DFT results

Vacancy-assisted Bi migration in Zr (P63/mmc) (on Zr's site, paired with a vacancy of Zr) was studied in r²SCAN, where its transition-state bismuth magnetic moment equals 0 Bohr magnetons, its relaxation volume ΔV_rel at the transition state equals -6.7 Å3 and its d_min(Bi-Zr) at the TS equals 2.93 Å.